Computed values

Task: estimate the rev-vdW-DF2 result for Hf2ZrTiSe8 (space group P2).
Answer: formation energy from the elements -1.29 eV per atom

Task: estimate the r²SCAN result for the (100) surface of Fe8Al2Si (space group C2/m) (5.0 Å film).
Answer: D(E) averaged from about 0.2 eV below to about 0.2 eV above EF 0.701 states/eV per atom, spin polarization near the Fermi level -48.91 % and largest local magnetic moment (spin contribution) 2.879 μ_B

Task: estimate the TM result for KRuO₃ (space group R-3m) (remark: doubtful: it includes the strain energy of another functional's geometry).
Answer: formation energy from the elements -1.25 eV per atom

Task: estimate the HSE06 result for W₂Ru₄IrPt (space group Amm2).
Answer: formation energy from the elements -0.32 eV per atom

Q: What does vdW-DF2 give for a neutral Hf vacancy (site 2 of 2) in Hf5TiN6 (space group R32) (48-atom cell, from the pure elements) (remark: doubtful: it includes the strain energy of another functional's geometry)?
A: The E_form is 2.58 eV.

Task: estimate the LDA result for the (100) In₅PAs₄ surface (space group Imm2) (8.5 Å film).
Answer: CBM depth below vacuum 4.33 eV

Task: estimate the HSE06 result for the (101) MgSc₃Au₂ surface (space group P4/mmm) (13.0 Å film).
Answer: work function Φ 3.65 eV

Q: What does r²SCAN give for the (110) AuSb surface (space group Fm-3m) (10.0 Å film)?
A: The average nearest-neighbor distance is 2.790 Å, the z_max − z_min of the slab's atomic positions is 7.939 Å and the shortest interatomic distance is 2.742 Å.

Task: estimate the HSE06 result for the (100) LaPt₂Zn₂ surface (space group I4/mmm) (6.0 Å film) (remark: doubtful).
Answer: D(E) averaged from about 0.2 eV below to about 0.2 eV above EF 0.246 states/eV per atom

Q: What does r²SCAN give for the point defect V_Fe[0] in FeRh₂Pt (space group P4/mmm) (32-atom cell, from the pure elements)?
A: The E_form is 2.31 eV.

Task: estimate the LDA result for the (110) WRh surface (space group P4/mmm) (11.6 Å film).
Answer: D(E) averaged from about 0.2 eV below to about 0.2 eV above EF 0.816 states/eV per atom

Task: estimate the MS-B86bl result for the (110) Rh₂NiAl₃ surface (space group P4/mmm) (8.4 Å film).
Answer: work function Φ 4.74 eV